DFT results

single W adatom on Ru(0001) with Si in a quarter of its top layer by PBEsol (remark: the added element's arrangement is assumed) → shortest distance to an Ru atom at the most stable adsorption site 2.32 Å, adsorption height at the most stable site, measured from the clean surface's topmost atom 1.71 Å, net atomic charge from Bader analysis at the most stable site 0.47 e, unsigned Hirshfeld spin moment of the adatom in its ground-state adsorption site 0.00 Bohr magnetons